First-principles data

r²SCAN run on Zn2NaK7O6 (space group No. 2) finished: first-neighbor distance r(Zn–O) = 1.88 angstrom, first-neighbor distance r(Na–O) = 2.31 angstrom, first-neighbor distance r(K–O) = 2.55 angstrom
r2SCAN+rVV10 run on La8As4Se3 (space group C2/m) finished: first-neighbor distance r(La–As) = 3.00 angstrom, first-neighbor distance r(La–Se) = 3.05 angstrom
r2SCAN+rVV10 run on InScCl4 (space group No. 60) finished: first-neighbor distance r(Sc–Cl) = 2.42 angstrom, first-neighbor distance r(In–Cl) = 2.97 angstrom
r²SCAN run on Pd2Fe2Hf3As4 (space group No. 6) finished: first-neighbor distance r(Fe–As) = 2.44 angstrom, NN Fe–Fe separation = 2.46 angstrom, first-neighbor distance r(Pd–As) = 2.48 angstrom, first-neighbor distance r(Hf–As) = 2.59 angstrom
r²SCAN run on Sr3MgGa (space group Cmcm) finished: first-neighbor distance r(Sr–Ga) = 3.45 angstrom, first-neighbor distance r(Sr–Mg) = 3.47 angstrom
r²SCAN run on AuHf4GeC2 (space group No. 187) finished: first-neighbor distance r(Hf–C) = 2.27 angstrom, first-neighbor distance r(Hf–Ge) = 2.85 angstrom, first-neighbor distance r(Hf–Au) = 2.93 angstrom
r²SCAN run on SmNiZn (space group P-62m) finished: first-neighbor distance r(Ni–Zn) = 2.52 angstrom, first-neighbor distance r(Sm–Ni) = 2.85 angstrom
r²SCAN run on PuMgCaN3 (space group No. 11) finished: first-neighbor distance r(Pu–N) = 2.14 angstrom, first-neighbor distance r(Mg–N) = 2.28 angstrom, first-neighbor distance r(Ca–N) = 2.37 angstrom
r²SCAN run on Pt6Zn5Al (space group Immm) finished: first-neighbor distance r(Pt–Al) = 2.61 angstrom, first-neighbor distance r(Pt–Zn) = 2.64 angstrom
r²SCAN run on Sm3Li4Ge4 (space group No. 71) finished: NN Ge–Ge separation = 2.51 angstrom, NN Li–Li separation = 2.58 angstrom, first-neighbor distance r(Li–Ge) = 2.61 angstrom, first-neighbor distance r(Sm–Ge) = 3.05 angstrom, first-neighbor distance r(Li–Sm) = 3.09 angstrom
r²SCAN run on Rh2MgYGe2 (space group No. 164) finished: first-neighbor distance r(Rh–Ge) = 2.53 angstrom, first-neighbor distance r(Mg–Rh) = 2.64 angstrom, first-neighbor distance r(Y–Ge) = 3.03 angstrom
r²SCAN run on TiGaLaO5 (space group No. 15) finished: first-neighbor distance r(Ga–O) = 1.83 angstrom, first-neighbor distance r(Ti–O) = 1.90 angstrom, first-neighbor distance r(La–O) = 2.41 angstrom
r²SCAN run on Ga3NiZr2 (space group No. 8) finished: first-neighbor distance r(Ni–Ga) = 2.36 angstrom, NN Ga–Ga separation = 2.51 angstrom, first-neighbor distance r(Zr–Ga) = 2.84 angstrom
r²SCAN run on Sn2InIr (space group No. 63) finished: first-neighbor distance r(Ir–In) = 2.78 angstrom, first-neighbor distance r(Ir–Sn) = 2.79 angstrom
r²SCAN run on SnRhBa (space group No. 14) finished: first-neighbor distance r(Rh–Sn) = 2.57 angstrom, first-neighbor distance r(Ba–Rh) = 3.04 angstrom
r²SCAN run on LiGe (space group No. 88) finished: NN Ge–Ge separation = 2.54 angstrom, first-neighbor distance r(Li–Ge) = 2.66 angstrom